{"formula": "amorphous InGaZnO4", "case": "In atom (neighbours O at 2.00, 2.06, 2.17, 2.18 and 2.24 Å; nearest metal Zn at 3.09 Å; 4.73 Å from the defect) at an O vacancy holding two H (charge +1; as H2; the missing O was bonded to 2 In and 1 Ga; nearest metals In at 2.1 Å, Ga at 2.3 Å, In at 3.0 Å, Ga at 3.7 Å and Ga at 3.8 Å)", "xc": "r²SCAN", "remark": "a learned potential made the glass; it may ionize in a larger cell; this form is never the stable one in HSE06", "net s spin on the atom (in its PAW sphere) [electrons]": 0.006, "net p spin on the atom (in its PAW sphere) [electrons]": 0.000, "net d spin on the atom (in its PAW sphere) [electrons]": 0.000}